DFT results

Compound & Space group & System & Theory & Remark & Result \\
\hline
CoPt3Cu3 & R3m & (11-20) surface, 5.3 Å film & LDA & - & DOS near E$_{F}$ (about ±0.2 eV) 1.155 states/eV per atom; degree of spin polarisation around E$_{F}$ -24.96 %; highest spin magnetic moment among all atomic sites 1.792 Bohr magnetons \\
SnZrBr$_{6}$(11-20) surface & No. 148 & 6.8 Å slab & r2SCAN+D3(BJ)-ATM & - & surface energy γ 0.21 J/m² \\
Fe$_{4}$Ni$_{5}$(010) surface & No. 71 & 13.2 Å slab & PBEsol & doubtful: a label or description may not fit the structure that was computed & work function Φ 4.32 eV \\
Hf$_{5}$IrGa$_{2}$ & No. 69 & hafnium-site scandium (6-fold site), 1 of 20 replaced & MS-B86bl & - & DOS near E$_{F}$ (about ±0.4 eV) 0.989 states/eV per atom \\
Co$_{7}$Ni$_{5}$ & No. 25 & neutral cobalt vacancy defect (site 5 of 5), simulation box of 36 atoms & r2SCAN & - & DOS near E$_{F}$ (about ±0.4 eV) 0.972 states/eV per atom; degree of spin polarisation around E$_{F}$ -73.45 %; net μ$_{spin}$ per cell 47.51 Bohr magnetons; highest spin magnetic moment among all atomic sites 2.014 Bohr magnetons \\
LiLuNiGe & No. 216 & - & r2SCAN & - & CBM effective mass 0.52 m0 \\
B20 MnSi & P213 & (001) surface, 6.7 Å film & r2SCAN & doubtful & work function Φ 4.45 eV \\
HfNiGe(100) surface & No. 62 & 12.9 Å slab & PET-OMat-S (machine-learned potential) & - & surface energy γ 2.10 J/m² \\